Computed values

Au4SiGeO6 (No. 1) was studied in SCAN (remark: doubtful: it includes the strain energy of another functional's geometry), where its formation energy equals -0.98 eV/atom.

Within GGA-PBEsol, CuAuSn (I4/mmm) is found to have a formation energy of -0.12 eV/atom.

The (001) surface of LaCoO3 (Pnma) (8.1 Å film) was studied in r²SCAN, where its surface energy equals 1.29 J/m2.

Within SOGGA, SrPb2Te3 (No. 164) (remark: without LO-TO splitting) is found to have a highest zone-center phonon frequency of 138 cm-1.

InGa7P8 (I-4m2) was studied in r²SCAN, where its lattice constant a equals 7.797 Å and its lattice constant c equals 11.01 Å.

Within r²SCAN, a neutral P vacancy defect (5-fold site) in Ca2ScRh7P3 (No. 119) (26-atom host supercell) is found to have a mean outward shift of the defect site's first shell of neighbours of -0.059 Å and a largest shift of a host atom of 0.132 Å.

Ti replacing Zr in Zr2Ni2Au (No. 127) (1 of 12 replaced) was studied in HSE, where its substitution energy equals 0.47 eV.

Within DD-RSH-CAM, In2SnS5 (No. 1) is found to have a theoretical widest gap near the Fermi level of 3.206 eV and a theoretical gap between filled and empty levels of 3.206 eV.

MgCu2GeS3Se (No. 8) was studied in GGA-PBEsol, where its volume equals 19.8 Å³/atom.

Within HSE, the (11-20) surface of NaRhS2 (P-3m1) (10.8 Å film) is found to have a theoretical band gap of 1.31 eV.

Ca2MnIr4P3 (P-4m2) was studied in GGA-PBEsol (remark: not the ground state), where its bulk modulus equals 182 GPa.

A neutral Sn self-interstitial in TiSn2TaSe8 (No. 12) (24-atom host supercell) was studied in rVV10, where its density of states within about 0.4 eV of the Fermi level equals 0.452 states/eV per atom.

Mn replacing Cu (site 1 of 3) in AuCu6Sn5 (No. 187) (1 of 18 replaced) was studied in LDA (remark: doubtful: it includes the strain energy of another functional's geometry), where its substitution energy equals 1.00 eV.

Within r2SCAN+D3(BJ), N replacing S (site 1 of 3) in Sc2Sb2S3Se3 (No. 160) (1 of 12 replaced) is found to have a lattice constant a of 3.840 Å, a lattice constant c of 55.35 Å, a mean distance from the doped site to its 3 nearest neighbours of 2.020 Å and a change in volume per atom of -1.975 %.

The (11-20) surface of Mo2AlC (R3m) (4.5 Å film) was studied in r²SCAN, where its density of states within about 0.2 eV of the Fermi level equals 0.650 states/eV per atom.

The (010) facet of Rb2P2MnS6 (No. 14) (18.3 Å thick) was studied in GGA-PBEsol, where its surface energy equals 0.13 J/m2.

YB2C (No. 55) was studied in LDA, where its theoretical band gap equals 0.00 eV.

MgIn2Po4 (No. 121) was studied in GGA-PBEsol, where its formation energy equals -0.25 eV/atom.

Within GGA-PBEsol, the (110) surface of PtGe2 (Pnnm) (16.9 Å film) is found to have a density of states within about 0.4 eV of the Fermi level of 0.345 states/eV per atom.

N replacing S (next to 3 Cd and 3 Pb) in Pb2Cd2SnS5 (No. 166) (1 of 20 replaced) was studied in HSE (remark: doubtful: the cells may differ in a second way, such as a distortion that only some of them made, so their differences needn't come from the stated change), where its theoretical widest gap near the Fermi level equals 1.015 eV.

The (010) facet of HfPt3Pd4 (No. 71) (4.0 Å thick) was studied in r²SCAN, where its work function equals 4.90 eV.

Within PBE0-1/3, M′-type samarium tantalate (remark: doubtful) is found to have a theoretical widest gap near the Fermi level of 6.704 eV. As measured, SmTaO4 (C2/c) has an optical gap of 3.68 eV (diffuse reflectance).

Within LDA, the (100) facet of KAuCl2 (No. 12) (12.2 Å thick) is found to have an ionization energy of 6.29 eV.

Bi replacing Se in KAcSeTe (No. 160) (1 of 7 replaced) was studied in SOGGA11, where its net spin moment of the cell equals 1 μB and its largest spin moment on one atom equals 0.269 μB.

Within mBEEF, ordered Sn0.5Si0.4Ge0.1 (No. 8) (remark: doubtful: it includes the strain energy of another functional's geometry) is found to have an energy of mixing from SnGe and SnSi in the Cm structure of 7.982 meV/atom.

Hg substituting for Zn in Ba3Sr3AgZn2 (P31m) (1 in 6) was studied in r²SCAN, where its density of states within about 0.4 eV of the Fermi level equals 1.165 states/eV per atom.

Within vdW-DF-cx, a neutral Fe vacancy in Ta3W2Fe (P4/mmm) (24-atom cell) is found to have a density of states within about 0.4 eV of the Fermi level of 0.721 states/eV per atom, a spin polarisation near the Fermi level of 3.86 %, a net spin moment of the cell of 0.939 μB and a largest spin moment on one atom of 0.863 μB.

A (010)-oriented film of RuPdO4 (film thickness ca. 10 Å, Miller indices {110} in the underlying tetragonal lattice, S substitution at the outermost O positions) was studied in rMS-RPBEl, where its work function equals 5.70 eV.

Ba2Mg3In4Al (No. 21) was studied in TM, where its density of states within about 0.4 eV of the Fermi level equals 0.453 states/eV per atom.

Within GGA-PBEsol, La substituting for Y in YZnIn2 (P4/mmm) (1 in 8) is found to have a substitution energy of 0.28 eV.

The (100) facet of Au2Zn3 (No. 43) (4.6 Å thick) was studied in AM05, where its work function equals 4.52 eV.

Within WC, the (010) facet of TiAg2Cu3Al4 (No. 8) (6.2 Å thick) is found to have a density of states within about 0.2 eV of the Fermi level of 0.472 states/eV per atom.